Q: What does HSE06 hybrid DFT give for rock-salt PbSe (Fm-3m)?
A: The calculated band gap is 0.8 eV.
Experimentally, it has a band gap of 0.28 eV (cubic).

Q: What does OFR2 give for AgIn$_{4}$ (I4/m, tetragonal)?
A: The calculated band gap is 0.0 eV.

Q: What does MS-B86bl give for hafnium at the zirconium position (site 1 of 2) in Zr$_{4}$C$_{2}$SbS (P-6m2, hexagonal) (1/16 substitution)?
A: The density of states within about 0.4 eV of the Fermi level is 0.370 states/eV per atom.

Task: estimate the DFT (PBEsol) result for the (11-20) surface of TlMnAsI6 (P312) (7.3 Å film).
Answer: ionization potential 5.7 eV

Task: estimate the HSE06 hybrid DFT result for the (101) surface of Sc4Zn (I4/mmm) (6.4 Å film).
Answer: density of states within about 0.2 eV of the Fermi level 0.738 states/eV per atom

Task: estimate the HSE06 hybrid DFT result for the (101) Y$_{2}$Sc$_{4}$Sn$_{3}$O$_{2}$ surface (I4/mmm, tetragonal) (4.3 Å thin film).
Answer: density of states within about 0.2 eV of the Fermi level 0.824 states/eV per atom

Task: estimate the HSE06 hybrid DFT result for iridium at the platinum position (site 3 of 4) in Mg$_{2}$RuPt$_{9}$ (P4/mmm, tetragonal) (1/18 substitution) (remark: doubtful: it includes the strain energy of another functional's geometry).
Answer: substitution energy 0.8 eV

Q: What does r2SCAN meta-GGA give for Ba$_{2}$LaAu (P4mm, tetragonal)?
A: The formation energy is -0.4 eV per atom.